Calculated properties

| Formula | Symmetry | Case | Functional | Remark | Result |
|---|---|---|---|---|---|
| Mg/Sn co-substituted GaN in the layered hexagonal phase, kept flat, with cation-site fractions of 12.5% and 12.5%, respectively | - | no applied stress, one SQS realization with cell contents Ga36Mg6Sn6N48 | DFT-PBEsol | not checked against measurements | lattice constant a 3.387 Å; c 4.687 Å |
| AlBr3 adsorbed on Al-terminated D023-ZrAl3(110) | - | - | optB88-vdW//rev-vdW-DF2 | the same calculation in rev-vdW-DF2 missed its lab check on binding energies | Gibbs free energy change on adsorption (harmonic) at 200 °C and 10 Pa -1.04 eV; Gibbs free energy change on adsorption (harmonic) at 300 °C and 10 Pa -0.79 eV; Gibbs free energy change on adsorption (harmonic) at 400 °C and 10 Pa -0.54 eV |
| monoclinic HfO2 | P21/c | Nb on Hf's site next to interstitial F, charge 0 | DFT-r2SCAN | - | Q_Hf (Bader, single atom at r = 2.9 Å from the defect centre) 2.67 e; Q_O (Bader, single atom at r = 3.1 Å from the defect centre) -1.35 e; Q_O (Bader, single atom at r = 3.2 Å from the defect centre) -1.22 e; Q_O (Bader, single atom at r = 3.4 Å from the defect centre) -1.32 e; Q_O (Bader, single atom at r = 3.6 Å from the defect centre) -1.28 e; avg. Bader charge (2 O sites, 3.9 Å from defect center) -1.33 e |
| hexagonal lanthanum(III) oxide | P-3m1, no. 164 | F_O–N_O, charge state 0, on the O site with 6 La neighbors at 2.73 Å and the O site with 4 La neighbors at 2.37–2.45 Å | DFT-r2SCAN | - | Q_La (Bader, single atom at r = 3.7 Å from the defect centre) 2.02 e; avg. Bader charge (2 La sites, 4.0 Å from defect center) 2.09 e; avg. Bader charge (2 O sites, 4.6 Å from defect center) -1.37 e; Q_O (Bader, single atom at r = 4.8 Å from the defect centre) -1.36 e; Q_O (Bader, single atom at r = 6.1 Å from the defect centre) -1.36 e; Q_La (Bader, single atom at r = 6.6 Å from the defect centre) 2.09 e |
| α-cristobalite SiO2(101) with 2.4 OSiMe3 and 2.4 OH per nm² | - | reaction O-H* + ZnEt2 → O-ZnEt* + C2H6 (first ligand exchange), 1.63 nm² cell | transition-state theory on HSE06-D3(BJ)//r²SCAN+rVV10 | r2SCAN+rVV10 missed its lab check on barriers | log10 of the gas-surface reaction rate per available site (s⁻¹) at a reactant partial pressure of 1 Torr and 100 °C -3.0; log10 of the gas-surface reaction rate per available site (s⁻¹) at a reactant partial pressure of 1 Torr and 200 °C -2.5; log10 of the gas-surface reaction rate per available site (s⁻¹) at a reactant partial pressure of 1 Torr and 300 °C -2.2; log10 of the gas-surface reaction rate per available site (s⁻¹) at a reactant partial pressure of 1 Torr and 400 °C -2.0; base-10 logarithm of the forward reaction rate constant (s⁻¹) from the adsorbed complex at 100 °C 1.1; base-10 logarithm of the forward reaction rate constant (s⁻¹) from the adsorbed complex at 200 °C 3.4 |
| Ir(acac)(CO)2(ads) → Ir(acac)(CO)(ads) + CO(ads) on Ir(111) at a precoverage of 7.4 O nm⁻² | - | 1.61 nm² cell, acac: acetylacetonate | harmonic transition-state theory on optB88-vdW//rev-vdW-DF2 | the same calculation in rev-vdW-DF2 missed its lab check on clean surfaces' barriers; may be too fast, as any rise to the separated fragments isn't counted | log₁₀ of the forward rate constant k_f (s⁻¹) at 200 °C 7.3; log₁₀ of the forward rate constant k_f (s⁻¹) at 300 °C 8.2; log₁₀ of the forward rate constant k_f (s⁻¹) at 400 °C 8.9; log10 of the reactive sticking coefficient at 300 °C, neglecting site blocking by the layer 0.0 |
| tetragonal rutile stannic oxide | - | C_O center, magnetic moment 0 μB in charge state +4 and 1 μB in charge state +3, metastable configuration in charge states +4 and +3 | DFT-r2SCAN | it has rearranged away from the named sites; one charge is never the lowest (negative U); the same atoms are lower as another defect; this method missed its lab check | charge-state transition level (4+/3+) referenced to the VBM 0.94 eV; charge-state transition level (4+/3+) under the CBM 0.84 eV |
| the reaction Ru(dmpd)2* + O* → Ru(CH3C(CH)CHC(CH2)CH3)(dmpd)* + OH* on Ru(0001) | - | dmpd: 2,4-dimethylpentadienyl | optB88-vdW//rev-vdW-DF2 | the same calculation in rev-vdW-DF2 missed its lab check; a lower path, on which other bonds change too, may exist; the barrier may be far too high, as the path may not begin at the reactant's lowest pose | barrier height from the separately adsorbed reactants 1.54 eV |
| low-density amorphous InGaZnO4 (5.24 g/cm³) | - | O atom (neighbours Zn at 2.06 Å (which has 4 O), Ga at 2.09 Å (5 O), In at 2.15 Å (3 O), In at 2.19 Å (5 O); 4.33 Å from the defect) at an O vacancy holding one H (charge 0; as H on metal; the missing O was bonded to 2 In and 1 Ga; nearest metals Ga at 1.9 Å, In at 2.3 Å, In at 2.4 Å, In at 2.9 Å and Ga at 3.2 Å) | LAK on r²SCAN geometries | a learned potential made the glass; this form is never the stable one in HSE06 | s contribution to the local spin moment in the PAW sphere 0.011 electrons; spin-up minus spin-down p occupancy of the atom's PAW sphere 0.066 electrons |
| La- and V-codoped o-HfO2 (Pca2₁), La at 3.12% and V at 3.12% of the cation sublattice | - | no applied stress, one SQS realization with cell contents Hf30LaVO64 | DFT-r2SCAN | not checked against measurements | VRH bulk modulus 184 GPa; Hill average of the shear modulus, μ_H 100 GPa |
| β-Si3N4 | P63/m | interstitial O next to interstitial O, net spin 0 μB at charge 0 and 1 μB at charge -1, in a metastable form at charge 0 | DD-r²SCAN | such values missed their lab check | relaxation energy in charge state 0, from the equilibrium geometry of charge state -1 1.29 eV; S_HR in charge state 0, from the geometry of charge state -1 24; effective mode energy in charge state 0, one-dimensional 0/-1 configuration coordinate 49 meV; relaxation energy in charge state -1, from the equilibrium geometry of charge state 0 1.22 eV; S_HR in charge state -1, from the geometry of charge state 0 23; effective mode energy in charge state -1, one-dimensional 0/-1 configuration coordinate 48 meV |
| Ir interstitial in a-Ta2O5 | - | q = +1, E_F = E_g/2 above the VBM, average of the lowest-energy sites of all cells | PBEsol on r²SCAN geometries | not checked against measurements; a learned potential made the glass | dissolution energy relative to bulk Ir 2.35 eV; solution energy with a gas-phase Ir atom as reference -6.02 eV |
| fully OH-capped Si(111) (1:1 ratio of OH to top-layer Si) | - | etch step (*Si)3Si(OH) + HF(g) + H2O(g) → (*Si)3SiF + H2O(g) + H2O(g) (HF replacing OH, with H2O as the proton's relay), computational cell spanning 1.15 nm² in the surface plane | HSE06-D3(BJ)//r²SCAN+rVV10 with a CCSD(T) cluster correction | not checked against measurements | coadsorption energy E_coads of both reactant molecules (negative = bound) -1.47 eV; overall reaction energy (isolated reactants to isolated products) -0.28 eV; reaction energy from separated reactants to adsorbed products -1.36 eV; energy required to desorb both gaseous products 1.07 eV |
| gas-phase oxidative addition Rh(EtCp) + SiH2Cl2 → RhH(SiHCl2)(EtCp) | - | - | ωB97M-V//ωB97X-D3(BJ) | this method missed its lab check on transition metals' reaction enthalpies; a species has a lower, rearranged form; an atom bridges the metal and another atom in the product | heat of reaction ΔH at 298 K -211.5 kJ/mol; reaction Gibbs free energy (T = 100 °C, p = 1 bar) -138.2 kJ/mol; reaction Gibbs free energy (T = 200 °C, p = 1 bar) -117.9 kJ/mol; reaction Gibbs free energy (T = 300 °C, p = 1 bar) -97.7 kJ/mol; reaction Gibbs free energy (T = 400 °C, p = 1 bar) -77.6 kJ/mol |
| OH⁻-induced rupture of the Ge–Ge bond in the model germanium cluster GeH(OH)2-GeH3 in water with N(CH3)4⁺ present | - | associative mechanism, 3 additional explicit waters, preformed etchant complex at 1 mol/L | ωB97M-V/C-PCM//B3LYP-D4 | this method missed its lab check; ωB97M-V's barriers for Ge and SiGe are far above those from measured etch rates | free energy of activation ΔG_act (25 °C, max. rise from reactants or any prior minimum) 47.6 kJ/mol; log10 of the Eyring rate constant per bond (s⁻¹) at 25 °C and 1 M preassociated etchant 4.4 |
| niobium disilicide | P6_222, no. 180 | Ti_Nb center, chemical-potential range limited by precipitation of the pure elements or by vacancies forming spontaneously, without other compounds as competing phases | optB86b-vdW on r²SCAN geometries | not checked against measurements | Ti impurity formation energy in the Nb-rich limit, referenced to bulk Ti -0.11 eV; Ti impurity formation energy in the Si-rich limit, referenced to bulk Ti -1.71 eV |
| O vacancy (V_O) near the interface in La-doped HfO2 on SiO2 on Si(001) | - | 4.8 Å into the amorphous HfO2 from interface 2, the first interface of SiO2 with HfO2, total charge 0, reaction: the O vacancy + H2 → 2 H on its cations | HISS | one path at one site in one model; not checked against measurements | reverse reaction barrier 2.55 eV |
| Ru-for-Ti substitution at the (113) twin interface in TiSi2 with the C54 structure | - | Ti replaced by the solute 1.2 Å from the plane of the boundary, one solute every 0.72 nm², axes a, b, c in order of increasing length | DFT-r2SCAN | not checked against measurements | solute binding energy relative to a substitutional site in bulk TiSi2, negative if bound -1.14 eV |
| amorphous In-Ga-Zn oxide (In:Ga:Zn = 3:1:1) | - | O atom (bonded to 3 In; 3.05 Å from the defect) at an O vacancy holding one H (charge +1; as H on metal; the missing O was bonded to 4 In; nearest metals In at 2.1 Å, In at 2.3 Å, In at 2.3 Å, In at 2.5 Å and In at 3.1 Å) | DFT-r2SCAN | such values missed their lab check; a learned potential made the glass | C_Q (e²qQ/h) of ¹⁷O 4.24 MHz; EFG asymmetry parameter η 0.17 |
| bare AlN(10-10) surface | - | F atom (bonded to Al of the surface) of reacted hexafluoroacetylacetone (enol) (split into C5H2F5O2 (on Al and N) and F (on Al)), coverage 1.08 × 10¹⁴ cm⁻² | PBEsol ΔSCF on r²SCAN+rVV10 geometries | its lab check passed, but had no case like this; other products may be lower | F 1s core-level binding energy (CLBE, from the surface's pre-adsorption vacuum level, aligned to one measured peak) 688.78 eV |
| antipolar orthorhombic (Pbca) Hf0.5Zr0.5O2 with Sr on 6.25% of the cation sites and Nb on 12.5% of the cation sites | - | stress-free, one quasi-random Hf13Zr13Nb4Sr2O64 cell | r²SCAN+rVV10 | - | effective coordination number of strontium 6.8; average length of bonds to Sr 2.392 Å; effective coordination number of oxygen 3.3; average length of bonds to O 2.126 Å |
| sphalerite-type Al0.75Sc0.25N with Mg and Hf occupying 4.17% and 4.17% of the cation sublattice, respectively | - | no applied stress, one SQS realization with cell contents Al32Sc12Hf2Mg2N48 | DFT-PBEsol | not checked against measurements | energy difference from the wurtzite phase, E − E_wurtzite 108.8 meV per formula unit |
| cubic indium sesquioxide | - | Li_In center, charge 0, C2 symmetry, local vibrational mode: the 3rd highest of 3, in a phonon gap | DFT-r2SCAN | may lie within the host's longitudinal optical band | normalized kinetic energy distribution (KED) weight in the mode for a neighboring O atom 2.11 Å away from the defect's Li 0.25; normalized kinetic energy distribution (KED) weight in the mode for a neighboring O atom 2.12 Å away from the defect's Li 0.25; fractional contribution of the defect's oxygen atom to the kinetic energy of the mode 0.07; normalised kinetic energy distribution (KED) weight in the mode for a neighbouring O atom 1.51 Å away from the defect's O 0.06; fractional contribution of the defect's lithium atom to the kinetic energy of the mode 0.05 |
| bare cubic TaN(100), distorted | - | F atom (bonded to C; F-C 1.42 Å; one of 3 alike) of intact adsorbed hexafluorobutadiene, coverage 0.65 per nm² | PBEsol ΔSCF on r²SCAN+rVV10 geometries | its lab check passed, but had no case like this; the thin slab distorts; the surface is metastable, as it has a lower form; the slab is probably too thin, so it may be 0.4 eV off; at best metastable, as a reacted form is lower | binding energy of the F 1s photoemission line (zero at the Fermi level, calibrated using one measured line) 686.30 eV |